With HSE06, we obtain for Na2CoF2Cl2 (C2/m, No. 12) (spins 90° spiral) (remark: doubtful) a theoretical electronic band gap of 4.65 eV.